Calculated properties

inward diffusion of H at the Ru(10-10) surface, the most weakly bound atom of an adsorbed layer of 14.4 H atoms/nm² (10 per cell), with the others left on the surface, from its most stable site on the surface to that up to 2.15 Å deep
functional: RPBE on rescaled rev-vdW-DF2 geometries
remark: not checked against measurements; the saddle leads to a state with another adatom moved
zero-point-exclusive overall barrier height: 1.13 eV

HfF₄ (100), ligand transfer F* + BCl3 → Cl* + BFCl2, which hands Cl to a top Hf atom (originally bonded to 6 F), 1.52 nm² slab cell
functional: r²SCAN+rVV10
remark: this method missed its lab check on barriers; a more strongly bound state lies off this path
max_(i<j) (Ej − Ei) along the reaction path, including desorption: 0.29 eV

outward H diffusion at NiSi(010) (Ni/Si termination), axes b < a < c, weakest-bound atom of a 10.4 H atoms/nm² adlayer (6 per cell), rest left on the surface, from its most stable site within 2.15 Å below the surface to its most stable surface site
functional: rev-vdW-DF2
remark: not checked against measurements
zero-point-exclusive overall barrier height: 0.19 eV
ZPE correction to the activation energy: 0.02 eV
frequency factor at 300 °C: 8.8e+12 s⁻¹

amorphous SiO₂ terminated by -OSi(CH₃)₃ at 2.1 nm⁻² and -OH at 2.1 nm⁻², etch step (*O)3Si(OH) + HF(g) + H2O(g) → (*O)2SiF(OH) + *OH + H2O(g) (HF breaking the Si-O back bond, with H2O as the proton's relay), initial coordination shell of the reacting Si: 4 O at 1.60, 1.61, 1.62 and 1.65 Å, scissile bond 1.61 Å, supercell area 1.45 nm²
functional: HSE06-D3(BJ)//r²SCAN+rVV10
remark: r2SCAN+rVV10 missed its lab check on barriers; a better way to the gas may need less; a higher saddle may lie on the way; a lower path may exist; one patch of a glass that a learned potential made; one site of one small amorphous model
ΔE_overall (maximum of later-state minus earlier-state energy, incl. desorption): 1.97 eV

fluorinated β-phase Ga₂O₃(010) with 11.6 F per square nanometre, ligand transfer F* + PCl3 → Cl* + PFCl2, which hands Cl to a top Ga atom (originally bonded to 3 F and 2 O), 1.37 nm² slab cell
functional: rev-vdW-DF2//r²SCAN+rVV10
remark: r2SCAN+rVV10 missed its lab check on barriers; a more strongly bound state lies off this path; the surface is metastable, as it has a lower form
max_(i<j) (Ej − Ei) along the reaction path, including desorption: 0.52 eV

hydroxylated monoclinic HfO2(-111), with 2.3 terminal OH and 2.3 bridging OH per nm², reaction O-H* + VOCl3 → O-VOCl2* + HCl (first ligand exchange), 1.31 nm² cell
functional: RPBE//r²SCAN+rVV10
remark: r2SCAN+rVV10 missed its lab check on barriers; a lower path may exist; the path ends above the lowest product, and the step's own rise may be far lower; the products lie above the transition state; the saddle covers only part of the step; the saddle may be that of another motion
ΔE‡_overall, largest rise from any state to a subsequent one, desorption step included: 0.40 eV

inward diffusion of O at the Al/Rh-terminated RhAl(110) surface, 1.3 O atoms/nm², from its most stable site on the surface to that up to 2.15 Å deep
functional: RPBE on rescaled rev-vdW-DF2 geometries
remark: not checked against measurements
zero-point-exclusive overall barrier height: 3.43 eV

near-surface outward diffusion of atomic H in the Al-terminated Al₃Ti(110) slab, least strongly bound atom of the H adlayer (10.0 nm⁻², 7 per cell), from its lowest-energy site within 2.15 Å below the surface to its lowest-energy adsorption site, other adatoms remaining on the surface
functional: BEEF-vdW on rescaled rev-vdW-DF2 geometries
remark: not checked against measurements
zero-point-exclusive overall barrier height: 0.11 eV

Ge(110), with one H on each top Ge atom, etch step (*Ge)GeF3 + F(g) → *Ge• + GeF4(g) (F• breaking the last Ge-Ge back bond; once the site has reacted with 2 HF), 1.36 nm² cell
functional: HSE06-D3(BJ)//r²SCAN+rVV10
remark: this method missed its lab check on barriers; no saddle was found; semilocal DFT tends to lower or remove radicals' barriers
max_(i<j) (Ej − Ei) along the reaction path, including desorption: 0.31 eV

fluorinated bixbyite In₂O₃(111) with 3.4 F/nm², ligand transfer F* + SiCl2(CH3)2 → Cl* + SiFCl(CH3)2, which hands Cl to a top In atom (originally bonded to 3 O and 3 F), 1.78 nm² slab cell
functional: r²SCAN+rVV10
remark: this method missed its lab check on barriers; a more strongly bound state lies off this path; the reagent may bind far more strongly at the surface's O
max_(i<j) (Ej − Ei) along the reaction path, including desorption: 0.78 eV

AlN(10-10), with one F on each top Al and one H on each top N, etch step *AlF + *N + HF(g) + H2O(g) → *AlF-F + *N-H + H2O(g), where F is shared with Al (HF splitting its H-F bond over AlF and N, with H2O as the proton's relay), 0.93 nm² cell
functional: HSE06-D3(BJ)//r²SCAN+rVV10
remark: not checked against measurements; a better way to the gas may need less
ΔE_overall (maximum of later-state minus earlier-state energy, incl. desorption): 2.75 eV

(100)-oriented TiN with a clean surface, etch step *NH2 + *NH → *N + NH3(g) (NH3 forming from NH2 and a neighbouring NH; once the site has reacted with 3 HF), 1.16 nm² slab cell
functional: rev-vdW-DF2//r²SCAN+rVV10
remark: not checked against measurements; a better way to the gas may need less; a higher saddle may lie on the way; the initial surface may have a lower form; the reference surface relaxed to a lower form; the saddle covers only a later part of the step
max_(i<j) (Ej − Ei) along the reaction path, including desorption: 1.49 eV